DFT results

the gas-phase silylation Zr(N(CH3)2)4 + Si2H6 → Zr(N(CH3)2)3(SiH3) + SiH3N(CH3)2
functional: transition-state theory with Eckart tunneling on r²SCAN-D4//ωB97X-D3(BJ)
remark: not checked against measurements
log10 of the rate constant in cm³ molecule⁻¹ s⁻¹ (100 °C, high-pressure limit): -24.3
log10 of the rate constant in cm³ molecule⁻¹ s⁻¹ (200 °C, high-pressure limit): -22.6
log10 of the rate constant in cm³ molecule⁻¹ s⁻¹ (300 °C, high-pressure limit): -21.5
log10 of the rate constant in cm³ molecule⁻¹ s⁻¹ (400 °C, high-pressure limit): -20.6

the gas-phase protolysis RhCl3 + CH3C(O)OH → Rh(CH3C(O)O)Cl2 + HCl
functional: transition-state theory with Eckart tunneling on PBE0-D3(BJ)//ωB97X-D3(BJ)
remark: the same calculation in ωB97M-V missed its lab check on rates; a ground state's spin is unsure; needs a change of spin, so may be far slower; overstated, as the saddle lies below the reactants
log10 of the rate constant in cm³ molecule⁻¹ s⁻¹ (100 °C, singlet path, high-pressure limit): -10.9
log10 of the rate constant in cm³ molecule⁻¹ s⁻¹ (200 °C, singlet path, high-pressure limit): -11.8
log10 of the rate constant in cm³ molecule⁻¹ s⁻¹ (300 °C, singlet path, high-pressure limit): -12.3
log10 of the rate constant in cm³ molecule⁻¹ s⁻¹ (400 °C, singlet path, high-pressure limit): -12.6

gas-phase silylation Ru(C2H5)Cp(CO)2 + SiH2Cl2 → Ru(SiHCl2)Cp(CO)2 + C2H6
functional: transition-state theory with Eckart tunneling on PW6B95-D3(BJ)//ωB97X-D3(BJ)
remark: not checked against measurements; part of the path wasn't followed, so the barrier may be higher; a lower saddle may exist
log10 of the rate constant in cm³ molecule⁻¹ s⁻¹ (100 °C, high-pressure limit): -37.9
log10 of the rate constant in cm³ molecule⁻¹ s⁻¹ (200 °C, high-pressure limit): -33.2
log10 of the rate constant in cm³ molecule⁻¹ s⁻¹ (300 °C, high-pressure limit): -30.1
log10 of the rate constant in cm³ molecule⁻¹ s⁻¹ (400 °C, high-pressure limit): -27.9

gas-phase abstraction Co(Me-amd)2 + CH3 → Co(CH3NC(CH3)NCH2)(Me-amd) + CH4, Me-amd: N,N'-dimethylacetamidinate
functional: transition-state theory with Eckart tunneling on PW6B95-D3(BJ)//ωB97X-D3(BJ)
remark: not checked against measurements
log10 of the rate constant in cm³ molecule⁻¹ s⁻¹ (100 °C, high-pressure limit): -18.8
log10 of the rate constant in cm³ molecule⁻¹ s⁻¹ (200 °C, high-pressure limit): -17.8
log10 of the rate constant in cm³ molecule⁻¹ s⁻¹ (300 °C, high-pressure limit): -17.1
log10 of the rate constant in cm³ molecule⁻¹ s⁻¹ (400 °C, high-pressure limit): -16.5

homogeneous gas-phase protolytic reaction between MoF6 and CH3CH2OH producing Mo(CH3CH2O)F5 and HF
functional: transition-state theory with Eckart tunneling on PW6B95-D3(BJ)//ωB97X-D3(BJ)
remark: the same calculation in ωB97M-V missed its lab check on rates
log10 of the rate constant in cm³ molecule⁻¹ s⁻¹ (100 °C, high-pressure limit): -20.3
log10 of the rate constant in cm³ molecule⁻¹ s⁻¹ (200 °C, high-pressure limit): -19.1
log10 of the rate constant in cm³ molecule⁻¹ s⁻¹ (300 °C, high-pressure limit): -18.3
log10 of the rate constant in cm³ molecule⁻¹ s⁻¹ (400 °C, high-pressure limit): -17.8

the gas-phase abstraction Ni(Me-amd)2 + OH → Ni(CH3NC(CH2)NCH3)(Me-amd) + H2O, Me-amd: N,N'-dimethylacetamidinate
functional: transition-state theory with Eckart tunneling on r²SCAN-D4//ωB97X-D3(BJ)
remark: not checked against measurements; overstated, as the saddle lies below the reactants
log10 of the rate constant in cm³ molecule⁻¹ s⁻¹ (100 °C, high-pressure limit): -9.3
log10 of the rate constant in cm³ molecule⁻¹ s⁻¹ (200 °C, high-pressure limit): -9.2
log10 of the rate constant in cm³ molecule⁻¹ s⁻¹ (300 °C, high-pressure limit): -9.2
log10 of the rate constant in cm³ molecule⁻¹ s⁻¹ (400 °C, high-pressure limit): -9.1

gas-phase addition W((CH3)3CN)2(N(CH3)2)2 + SiH2Cl2 → W(SiH2ClNC(CH3)3)((CH3)3CN)(N(CH3)2)2Cl
functional: transition-state theory with Eckart tunneling on ωB97M-V//ωB97X-D3(BJ)
remark: not checked against measurements; may be far slower at low pressure
log10 of the rate constant in cm³ molecule⁻¹ s⁻¹ (100 °C, high-pressure limit): -21.1
log10 of the rate constant in cm³ molecule⁻¹ s⁻¹ (200 °C, high-pressure limit): -20.2
log10 of the rate constant in cm³ molecule⁻¹ s⁻¹ (300 °C, high-pressure limit): -19.6
log10 of the rate constant in cm³ molecule⁻¹ s⁻¹ (400 °C, high-pressure limit): -19.1

homogeneous gas-phase protolytic reaction between Al(CH3)ClI and HI producing AlClI2 and CH4
functional: transition-state theory with Eckart tunneling on ωB97M-V//ωB97X-D3(BJ)
remark: this method missed its lab check on rates
log10 of the rate constant in cm³ molecule⁻¹ s⁻¹ (100 °C, high-pressure limit): -18.4
log10 of the rate constant in cm³ molecule⁻¹ s⁻¹ (200 °C, high-pressure limit): -17.5
log10 of the rate constant in cm³ molecule⁻¹ s⁻¹ (300 °C, high-pressure limit): -16.9
log10 of the rate constant in cm³ molecule⁻¹ s⁻¹ (400 °C, high-pressure limit): -16.4